compound	space group	case	method	result	experimental value
Pb₃SnTe₄	P4/mmm	-	r2SCAN+rVV10	calculated density 7.69 g/cm³; E_compound − E_competing phases 4 meV per atom; cohesive energy of the solid 3.26 eV/atom	-
blue gold (AuIn₂)	-	-	DFT (r2SCAN)	calculated density 9.99 g/cm³; E_compound − E_competing phases -60 meV per atom; cohesive energy of the solid 3.05 eV/atom; DOS at the Fermi level 0.33 per eV per atom	density 10.3 g/cm³
MnPdAs	P-62m	-	DFT (r2SCAN)	calculated density 8.10 g/cm³; E_compound − E_competing phases 30 meV per atom; cohesive energy of the solid 3.83 eV/atom; DOS at the Fermi level 0.29 per eV per atom	-
Sc₄GeS₃	R-3m	-	DFT (r2SCAN)	calculated density 3.88 g/cm³; E_compound − E_competing phases 42 meV per atom; DOS at the Fermi level 0.34 per eV per atom	-
NaCd₄As₃	R-3m	-	DFT (r2SCAN)	calculated density 5.88 g/cm³; E_compound − E_competing phases -9 meV per atom; DOS at the Fermi level 0.01 per eV per atom	-
PbLa₄Se₃	I4/mmm	-	DFT (r2SCAN)	calculated density 6.76 g/cm³; E_compound − E_competing phases 2 meV per atom; cohesive energy of the solid 5.17 eV/atom; DOS at the Fermi level 0.42 per eV per atom	-
CaLaPt₂P₂	P-3m1	-	DFT (r2SCAN)	calculated density 8.51 g/cm³; E_compound − E_competing phases 7 meV per atom; cohesive energy of the solid 5.44 eV/atom; DOS at the Fermi level 0.19 per eV per atom	-
chalcopyrite CuAlTe₂	-	-	DFT (r2SCAN)	calculated density 5.24 g/cm³; E_compound − E_competing phases -35 meV per atom; cohesive energy of the solid 3.43 eV/atom	density 5.5 g/cm³ (chalcopyrite)
Ho₄Ir₃	R-3m	-	r2SCAN+D4	calculated density 13.58 g/cm³; E_compound − E_competing phases -9 meV per atom; DOS at the Fermi level 0.41 per eV per atom	-
RaF₂	Fm-3m	-	r2SCAN+rVV10	calculated density 6.83 g/cm³; E_compound − E_competing phases -811 meV per atom; cohesive energy of the solid 5.26 eV/atom	density 6.7 g/cm³ (cubic, 298 K)
Ca2N	R-3m	-	DFT (r2SCAN)	calculated density 2.17 g/cm³; E_compound − E_competing phases -80 meV per atom; cohesive energy of the solid 3.88 eV/atom; DOS at the Fermi level 0.26 per eV per atom	-
cubic double perovskite Sr₂AlTaO₆	-	-	DFT (r2SCAN)	calculated density 6.74 g/cm³; E_compound − E_competing phases -55 meV per atom; cohesive energy of the solid 6.59 eV/atom	-
Mg₇SiN₆	Ibam	-	DFT (r2SCAN)	calculated density 2.96 g/cm³; E_compound − E_competing phases 83 meV per atom; cohesive energy of the solid 4.21 eV/atom	-
Ba₂GeAs₂	P2₁/c	-	DFT (r2SCAN)	calculated density 5.19 g/cm³; E_compound − E_competing phases -16 meV per atom; cohesive energy of the solid 3.84 eV/atom	-
Zr₃Cu₄Si₄	Immm	-	DFT (r2SCAN)	calculated density 6.51 g/cm³; E_compound − E_competing phases -7 meV per atom; cohesive energy of the solid 5.28 eV/atom; DOS at the Fermi level 0.43 per eV per atom	-
Th₄CN₃	I4/mmm	-	DFT (r2SCAN)	calculated density 11.44 g/cm³; E_compound − E_competing phases 2 meV per atom; cohesive energy of the solid 7.14 eV/atom; DOS at the Fermi level 0.42 per eV per atom	-
Y₄BSe₃	Cmmm	-	DFT (r2SCAN)	calculated density 5.42 g/cm³; E_compound − E_competing phases 12 meV per atom; cohesive energy of the solid 5.49 eV/atom; DOS at the Fermi level 0.25 per eV per atom	-
As₂Te₂Se	R-3m	-	r2SCAN+rVV10	calculated density 6.03 g/cm³; E_compound − E_competing phases 2 meV per atom; cohesive energy of the solid 2.82 eV/atom	-
fluorite-type YbF₂	-	-	DFT (r2SCAN)	calculated density 8.22 g/cm³; E_compound − E_competing phases -358 meV per atom; cohesive energy of the solid 5.29 eV/atom	density 7.985 g/cm³ (293 K)
ReAlGe	I4mm	-	DFT (r2SCAN)	calculated density 11.12 g/cm³; E_compound − E_competing phases -23 meV per atom; cohesive energy of the solid 5.27 eV/atom	-
Li₅Sn₂	R-3m	-	r2SCAN+rVV10	calculated density 3.62 g/cm³; E_compound − E_competing phases -1 meV per atom; cohesive energy of the solid 2.59 eV/atom; DOS at the Fermi level 0.15 per eV per atom	density 3.54 g/cm³ (rhombohedral, from lattice constants)
HoBr₂F	P6₃/mmc	-	r2SCAN+rVV10	calculated density 6.15 g/cm³; E_compound − E_competing phases -8 meV per atom	-
Li₂SbF₅	Cm	-	optB86b-vdW	calculated density 3.38 g/cm³; E_compound − E_competing phases 25 meV per atom	-
Ba3P4	Fdd2	-	DFT (r2SCAN)	calculated density 4.18 g/cm³; E_compound − E_competing phases -34 meV per atom; cohesive energy of the solid 3.98 eV/atom	-
Zn₃Te₂Se	Imm2	-	DFT (r2SCAN)	calculated density 5.53 g/cm³; E_compound − E_competing phases 15 meV per atom; cohesive energy of the solid 2.56 eV/atom	-
Cr₃B₄	Immm	no spin	DFT (r2SCAN)	calculated density 6.02 g/cm³; cohesive energy of the solid 5.37 eV/atom; DOS at the Fermi level 0.582 per eV per atom	Cr3B4 (orthorhombic, Immm): density 5.76 g/cm³
Li₂ZnSi	P6₃/mmc	-	DFT (r2SCAN)	calculated density 2.85 g/cm³; E_compound − E_competing phases -46 meV per atom; cohesive energy of the solid 2.64 eV/atom; DOS at the Fermi level 0.09 per eV per atom	-
Na₈Cu₅O₁₀	Cm	-	DFT (r2SCAN)	calculated density 3.67 g/cm³; E_compound − E_competing phases -1 meV per atom; cohesive energy of the solid 3.68 eV/atom	-
Y₃Bi₂Se	P-3m1	-	DFT (r2SCAN)	calculated density 7.31 g/cm³; E_compound − E_competing phases 19 meV per atom; cohesive energy of the solid 4.65 eV/atom; DOS at the Fermi level 0.29 per eV per atom	-
ScIn₃S₆	R3	-	r2SCAN+rVV10	calculated density 4.42 g/cm³; E_compound − E_competing phases 28 meV per atom; cohesive energy of the solid 4.15 eV/atom	-
Hf3ZnSi3	C2/m	-	DFT (r2SCAN)	calculated density 9.87 g/cm³; E_compound − E_competing phases 57 meV per atom; cohesive energy of the solid 5.61 eV/atom; DOS at the Fermi level 0.23 per eV per atom	-
Zn₂OTe	I-42d	-	DFT (r2SCAN)	calculated density 6.16 g/cm³; E_compound − E_competing phases 190 meV per atom; cohesive energy of the solid 2.93 eV/atom	-